First-principles data

interstitial F at the Σ5 (210)[001] symmetric tilt grain boundary in CsCl-type NiAl (one solute atom per 0.73 nm²) was studied in r2SCAN meta-GGA (remark: not checked against measurements), where its E_seg at the most stable site, relative to a bulk NiAl interstitial site (negative = bound) equals -2.04 eV. Within r2SCAN meta-GGA, F interstitial at the coincidence-site-lattice interface between NiAl(110) and O-terminated α-SiO2(0001) (quartz) (solute at the most stable interstitial site, one per 1.74 nm², 15:8 coincidence cell, 30° rotation, SiO2 strained by 2.9% and 0.8%) (remark: not checked against measurements; an idealized interface, with no sites tried inside the SiO2; the partner has distorted) is found to have an interstitial segregation energy with respect to bulk NiAl (negative if segregation is exothermic) of -4.24 eV. interstitial hydrogen at the coincidence boundary between NiAl(110) and the Ta-terminated (0001) surface of WC-type TaN (A = 1.51 nm² per solute, coincidence lattice of 13:20 surface meshes, azimuthal rotation 16.1°, TaN strained by 1.5% and -0.6%) was studied in r2SCAN meta-GGA (remark: not checked against measurements; an idealized interface, with no sites tried inside the TaN), where its E_seg at the most stable site, relative to a bulk NiAl interstitial site (negative = bound) equals -0.89 eV.